Computed values

rhombohedral Yb3Pd4 (space group R-3), neutral Pd vacancy defect (Vac(Pd)) (site 1 of 3), 28-atom cell; SCAN+rVV10; density of states within about 0.4 eV of the Fermi energy: 0.367 states/eV per atom